Calculated properties

Q: What does EV93 give for Ba₂PBr (R3̄m) (remark: doubtful)?
A: The hole mass (harmonic mean over directions) is 1.982 m_e.

Task: estimate the r2SCAN meta-GGA result for Ca3CrO6 (R3).
Answer: onset of strong absorption (10 per μm) 1.285 eV, reflectance at 589 nm 35.00 %, refractive index at 589 nm 2.406, extinction coefficient at 589 nm 1.790, refractive index at 193 nm 2.466 and extinction coefficient at 193 nm 0.335

Q: What does AM05 give for RbNaZnTe₂ (C2/c)?
A: The hole mass (harmonic mean over directions) is 0.848 m_e.

Q: What does AM05 give for PbHgZnSe3 (P3m1)?
A: The volume is 29.6 Å³/atom.

Q: What does HSE06 hybrid DFT give for SrPdCu₄ (P6̄m2) (-1.5% biaxial strain parallel to (0001))?
A: The density of states within about 0.2 eV of the Fermi level is 0.229 states/eV per atom.

Task: estimate the r2SCAN meta-GGA result for bismuth indate (Pnma).
Answer: bulk modulus 149 GPa

Q: What does MS-PBEl give for CoPd₂Ni₂ (I4mm)?
A: The density of states within about 0.2 eV of the Fermi level is 1.090 states/eV per atom, the spin polarisation near the Fermi level is -68.66 % and the largest spin moment on one atom is 2.015 μB.

Q: What does rSCAN give for Ta₂NbSiC₄ (P3m1)?
A: The density of states within about 0.2 eV of the Fermi level is 0.453 states/eV per atom.